DFT results

[HSE06] near-interface Si dangling bond with three O back-bonds at SiO₂/Si(001), 3.1 Å into the amorphous SiO2 from interface 1, total charge 0, reaction: Si-Cl + H2O → Si-OH + HCl (remark: one path at one site in one model; the top is that of the reactants' approach, before the bond breaks; not checked against measurements): energy of the transition state relative to the neutral passivated site alone and H2O in the gas = 0.74 eV